a free-standing (101) film of 8 cation layers cut from polar orthorhombic (Pca21) HfO2, polar axis c, with 3 NH3 taken up on each face per 36 Å² cell by one-shot HSE06 on r2SCAN+rVV10 orbitals and geometries (remark: not checked against measurements; it may have no barrier to the lower form; some molecules are loosely bound and turn easily; sensitive to the arrangement of H; only metastable) => change in ionization potential relative to the bare film (from the bulk VBM, averaged over both surfaces) -1.34 eV
freestanding (110)-oriented tetragonal ZrO2 (P42/nmc) thin film with a thickness of 4 cation layers, H2O adsorbed on both surfaces at 2 per 26 Å² each, indexed to lattice parameters 3.6, 3.6 and 5.2 Å by HSE06 on r2SCAN+rVV10 geometries (remark: not checked against measurements; the bare film was held to its symmetry; sensitive to the arrangement of H) => change in ionization potential relative to the bare film (from the bulk VBM, averaged over both surfaces) -2.23 eV
substrate-free Hf0.5Zr0.5O2 film with a thickness of 3 cation layers, cut parallel to the (111) plane of the polar Pca21 crystal, c as the polar axis, Hf layers alternating with Zr layers, 45 Å² surface cell with 4 H2O added to each side and 1 H⁺ removed from the positive side and placed on the negative side by one-shot HSE06 on r2SCAN+rVV10 orbitals and geometries (remark: not checked against measurements; some molecules are loosely bound and turn easily; sensitive to the arrangement of H) => change in ionization potential relative to the bare film (from the bulk VBM, averaged over both surfaces) -1.57 eV